## hexagonal NiPd2Zn3Zr3 (space group P-62m, no. 189)
r2SCAN results
number of electrons in occupied 3d states per Zn atom: 9.9
mean energy of the filled zinc 3d states measured from the Fermi level: -7.21 eV

## monoclinic CoLa2O6Rh (space group C2/m, no. 12)
r2SCAN+U results
number of electrons in occupied 5d states per La atom: 1.1
mean energy of the filled lanthanum 5d states measured from the Fermi level: -3.79 eV
number of electrons in occupied 4f states per La atom: 0.2
mean energy of the filled lanthanum 4f states measured from the Fermi level: -2.80 eV
number of electrons in occupied 3d states per Co atom: 7.1
mean energy of the filled cobalt 3d states measured from the Fermi level: -3.34 eV

## tetragonal Hf6InTi (space group P4/mmm, no. 123)
r2SCAN results
number of electrons in occupied 5p states per In atom: 2.6
mean energy of the filled indium 5p states measured from the Fermi level: -2.61 eV

## Sc2HfTe4 (space group C2/m)
r2SCAN+rVV10 results
number of electrons in occupied 3d states per Sc atom: 1.8
mean energy of the filled scandium 3d states measured from the Fermi level: -2.76 eV
number of electrons in occupied 5d states per Hf atom: 3.1
number of electrons in occupied 5s states per Te atom: 1.7
mean energy of the filled tellurium 5s states measured from the Fermi level: -12.05 eV
number of electrons in occupied 5p states per Te atom: 4.5

## Pa2O4Te (space group R-3m)
r2SCAN results
number of electrons in occupied 6d states per Pa atom: 1.7
VBM-referenced center of mass of the occupied Pa 6d partial DOS: -6.06 eV
number of electrons in occupied 5f states per Pa atom: 1.5
VBM-referenced center of mass of the occupied Pa 5f partial DOS: -4.36 eV
number of electrons in occupied 2p states per O atom: 4.6
VBM-referenced center of mass of the occupied O 2p partial DOS: -5.37 eV

## Sc2TiTaN4 (space group P2/m)
r2SCAN results
number of electrons in occupied 2p states per N atom: 4.2
mean energy of the filled nitrogen 2p states measured from the Fermi level: -5.26 eV

## tetragonal Al2SnZr5 (space group I4/mcm, no. 140)
r2SCAN results
number of electrons in occupied 4d states per Zr atom: 3.1
mean energy of the filled zirconium 4d states measured from the Fermi level: -1.35 eV
number of electrons in occupied 3p states per Al atom: 2.3
mean energy of the filled aluminum 3p states measured from the Fermi level: -1.93 eV
number of electrons in occupied 5s states per Sn atom: 1.3
mean energy of the filled tin 5s states measured from the Fermi level: -7.87 eV

## monoclinic Br4Cl2PaTl2 (space group C2/m, no. 12)
r2SCAN+rVV10 results
number of electrons in occupied 6s states per Tl atom: 2.0
VBM-referenced center of mass of the occupied Tl 6s partial DOS: -5.49 eV
number of electrons in occupied 6p states per Tl atom: 0.7
number of electrons in occupied 6d states per Pa atom: 2.3
number of electrons in occupied 5f states per Pa atom: 1.8
VBM-referenced center of mass of the occupied Pa 5f partial DOS: -1.48 eV

## monoclinic IrLa3NSe (space group P2_1/m, no. 11)
r2SCAN+rVV10 results
number of electrons in occupied 5d states per La atom: 1.8
mean energy of the filled lanthanum 5d states measured from the Fermi level: -2.88 eV
number of electrons in occupied 4f states per La atom: 0.2
mean energy of the filled lanthanum 4f states measured from the Fermi level: -2.26 eV
number of electrons in occupied 5d states per Ir atom: 8.1
mean energy of the filled iridium 5d states measured from the Fermi level: -2.41 eV

## Ca2Co12P7 (space group P-6)
r2SCAN results
number of electrons in occupied 3d states per Co atom: 7.9
mean energy of the filled cobalt 3d states measured from the Fermi level: -2.28 eV
number of electrons in occupied 3p states per P atom: 3.9
mean energy of the filled phosphorus 3p states measured from the Fermi level: -5.30 eV

## BaCa2Zn6 (space group P6/mmm)
r2SCAN results
number of electrons in occupied 5p states per Ba atom: 6.0
mean energy of the filled barium 5p states measured from the Fermi level: -13.58 eV
number of electrons in occupied 3d states per Zn atom: 10
mean energy of the filled zinc 3d states measured from the Fermi level: -7.34 eV

## monoclinic Ba2BiSbZn (space group P2_1/m, no. 11)
r2SCAN+rVV10 results
number of electrons in occupied 6p states per Bi atom: 4.7
VBM-referenced center of mass of the occupied Bi 6p partial DOS: -1.93 eV
number of electrons in occupied 5s states per Sb atom: 1.8
VBM-referenced center of mass of the occupied Sb 5s partial DOS: -8.40 eV
number of electrons in occupied 5p states per Sb atom: 4.8
VBM-referenced center of mass of the occupied Sb 5p partial DOS: -1.34 eV

## monoclinic LiO6Sr2Tc (space group P2_1/c, no. 14)
r2SCAN results
number of electrons in occupied 4d states per Tc atom: 4.2
VBM-referenced center of mass of the occupied Tc 4d partial DOS: -4.82 eV
number of electrons in occupied 2p states per O atom: 5.0
VBM-referenced center of mass of the occupied O 2p partial DOS: -1.91 eV

## orthorhombic Ni4Si4Zr3 (space group Immm, no. 71)
r2SCAN results
number of electrons in occupied 4d states per Zr atom: 3.2
mean energy of the filled zirconium 4d states measured from the Fermi level: -2.90 eV
number of electrons in occupied 3d states per Ni atom: 8.9
mean energy of the filled nickel 3d states measured from the Fermi level: -2.51 eV
number of electrons in occupied 3p states per Si atom: 3.1
mean energy of the filled silicon 3p states measured from the Fermi level: -3.82 eV

## rhombohedral CdO6Rb2Se2 (space group R-3m, no. 166)
r2SCAN results
number of electrons in occupied 2p states per O atom: 5.0
VBM-referenced center of mass of the occupied O 2p partial DOS: -2.16 eV

## rhombohedral Ba2OS (space group R-3m, no. 166)
r2SCAN+rVV10 results
number of electrons in occupied 5p states per Ba atom: 6.0
VBM-referenced center of mass of the occupied Ba 5p partial DOS: -11.40 eV
number of electrons in occupied 2p states per O atom: 5.4
VBM-referenced center of mass of the occupied O 2p partial DOS: -0.88 eV
number of electrons in occupied 3p states per S atom: 5.5
VBM-referenced center of mass of the occupied S 3p partial DOS: -0.81 eV

## tetragonal NiPd3 (space group I4/mmm, no. 139)
r2SCAN results
number of electrons in occupied 3d states per Ni atom: 8.7
mean energy of the filled nickel 3d states measured from the Fermi level: -2.04 eV
number of electrons in occupied 4d states per Pd atom: 9.3
mean energy of the filled palladium 4d states measured from the Fermi level: -2.87 eV

## monoclinic Ge2RuY2 (space group C2/m, no. 12)
r2SCAN results
number of electrons in occupied 4p states per Ge atom: 2.9
mean energy of the filled germanium 4p states measured from the Fermi level: -3.00 eV

## tetragonal Al4CoGd2Ge2 (space group I4/mmm, no. 139)
r2SCAN results
number of electrons in occupied 5d states per Gd atom: 2.4
mean energy of the filled gadolinium 5d states measured from the Fermi level: -2.59 eV
number of electrons in occupied 4f states per Gd atom: 7.0
mean energy of the filled gadolinium 4f states measured from the Fermi level: -5.31 eV
number of electrons in occupied 3d states per Co atom: 8.1
mean energy of the filled cobalt 3d states measured from the Fermi level: -1.95 eV

## C5H12CuIN2S (space group P-1)
r2SCAN+rVV10 results
number of electrons in occupied 2p states per N atom: 3.1
VBM-referenced center of mass of the occupied N 2p partial DOS: -6.27 eV
number of electrons in occupied 1s states per H atom: 0.6
VBM-referenced center of mass of the occupied H 1s partial DOS: -6.82 eV
number of electrons in occupied 3d states per Cu atom: 9.8
VBM-referenced center of mass of the occupied Cu 3d partial DOS: -1.34 eV

## Ca2In2O5 (space group Pnma)
r2SCAN results
number of electrons in occupied 5s states per In atom: 0.6
VBM-referenced center of mass of the occupied In 5s partial DOS: -5.00 eV
number of electrons in occupied 5p states per In atom: 0.8
VBM-referenced center of mass of the occupied In 5p partial DOS: -3.00 eV
number of electrons in occupied 2p states per O atom: 5.1
VBM-referenced center of mass of the occupied O 2p partial DOS: -1.97 eV

## cubic CaInZn2 (space group Fm-3m, no. 225)
r2SCAN results
number of electrons in occupied 3d states per Zn atom: 10
mean energy of the filled zinc 3d states measured from the Fermi level: -7.81 eV
number of electrons in occupied 5s states per In atom: 1.6
mean energy of the filled indium 5s states measured from the Fermi level: -6.12 eV
number of electrons in occupied 5p states per In atom: 3.6
mean energy of the filled indium 5p states measured from the Fermi level: -2.85 eV

## tetragonal Pt12Sn3Ta (space group P4/mmm, no. 123)
r2SCAN results
number of electrons in occupied 5d states per Ta atom: 3.7
mean energy of the filled tantalum 5d states measured from the Fermi level: -4.74 eV
number of electrons in occupied 5d states per Pt atom: 9.0
mean energy of the filled platinum 5d states measured from the Fermi level: -3.96 eV
number of electrons in occupied 5s states per Sn atom: 1.4
mean energy of the filled tin 5s states measured from the Fermi level: -8.73 eV

## hexagonal CoHo6Te2 (space group P-62m, no. 189)
r2SCAN+rVV10 results
number of electrons in occupied 5p states per Te atom: 4.3
mean energy of the filled tellurium 5p states measured from the Fermi level: -4.50 eV